- Lu-Sc-Os compound Lu$_{2}$Sc$_{2}$Os (I4/mmm): GGA-PBEsol atomic volume 22.7 A^3/atom
- Pd-Cu-Hg-In compound Pd$_{2}$Cu$_{3}$Hg$_{4}$In (P4/mmm): r²SCAN atomic volume 16.7 A^3/atom